Calculated properties

formula	space group	case	theory	remark	surface energy [J/m2]
TiNi₃Zn₂	P4/mmm	(110) surface plane, 3.8 Å film	GAM	doubtful: it includes the strain energy of another functional's geometry	1.7
Y₂AuSi₂	P4/mbm	(100) surface plane, 13.6 Å film	DFT (r2SCAN)	-	1.3